We ran r²SCAN+rVV10 on Rb2(OH)I [P21/m] and found that its mean net atomic charge of Rb from Bader analysis is 0.83 e, its mean net atomic charge of O from Bader analysis is -1.34 e, its mean net atomic charge of H from Bader analysis is 0.49 e and its mean net atomic charge of I from Bader analysis is -0.80 e.

When Ba(H2PO2)2 [Ccce] is calculated with r²SCAN+rVV10, the m_h* (∥ a) is 0.99 m_0, the b-axis hole effective mass is 1.7 m_0 and the c-axis hole effective mass is 8.6 m_0.